Calculated properties

Crystal, System, Theory, Remark, Molar entropy of sublimation at T = 298 K and p = 1 bar [J/(mol K)]
solid Re(Me)4O, "molecular solid, C2/c, 2 f.u. per primitive cell", rev-vdW-DF2, "this method missed its lab check on differences between like compounds; probably too high, as the crystal has no thermal expansion or disorder", 183
solid Pb(C9H16NS2)2 (C9H16NS2 has SMILES CCN(C(=S)[S-])C1CCCCC1), "molecular solid, P-1, 2 f.u. per primitive cell", rev-vdW-DF2, "this method missed its lab check on differences between like compounds; probably too high, as the crystal has no thermal expansion or disorder", 277
solid Pd(C9H5F5NO)2 (C9H5F5NO has SMILES [O-]C(=Cc1ccccn1)C(F)(F)C(F)(F)F), "molecular solid, P21/c, 2 f.u. per primitive cell", rev-vdW-DF2, "this method missed its lab check on differences between like compounds; probably too high, as the crystal has no thermal expansion or disorder", 267
"solid Os(C9H12)(C6H10)(CO) (C9H12 has SMILES C1=CC2CC=CC(C1)C2, C6H10 has SMILES C=C(C)C(=C)C)", "hypothetical P-1 molecular crystal with 2 formula units in the primitive cell, packing taken from the Ru analog", rev-vdW-DF2, "this method missed its lab check on differences between like compounds; probably too high, as the crystal has no thermal expansion or disorder", 213